ωB97M-V/SMD//B3LYP-D4 run on Si–O bond breaking by HF2⁻(aq) in the SiF3-OB(OH)2 cluster model of borosilicate glass, associative attack at 1 molar etchant, with 3 more water molecules included explicitly (remark: this method missed its lab check) finished: Gibbs free energy change from the separated reactants to the second intermediate, an adduct, at 25 °C = -31.7 kJ mol⁻¹
LC-ωPBE-D3(BJ)/SMD//B3LYP-D4 run on the aqueous cleavage of the Si-O bond of SiH-O at a corner of the cage Si4O6, whose other corners bear H (a cluster model of hydrogen silsesquioxane) by water (helped by H3PO4), 3 further explicit waters, etchant at 1 mol/L, associative path (remark: this method missed its lab check) finished: Gibbs free energy change from the separated reactants to the second intermediate, an adduct, at 25 °C = 33.2 kJ mol⁻¹
ωB97M-V/SMD//B3LYP-D4 run on the aqueous cleavage of the Si-O bond of Si(OH)2F-OSi(OH)3 (a cluster model of SiO2) by HF with H3PO4, 3 further explicit waters, etchant at 1 mol/L, its parts already together, associative path (remark: this method missed its lab check) finished: Gibbs free energy change from the separated reactants to the second intermediate, an adduct, at 25 °C = 38.7 kJ mol⁻¹
LC-ωPBE-D3(BJ)/SMD//B3LYP-D4 run on hydrolytic cleavage of the silicon–oxygen bond of the SiO2 model compound Si(OSiH3)2F-OSiH3 facilitated by aqueous H3PO4, associative attack at 1 molar etchant, with 3 more water molecules included explicitly (remark: this method missed its lab check) finished: Gibbs free energy change from the separated reactants to the second intermediate, an adduct, at 25 °C = 49.8 kJ mol⁻¹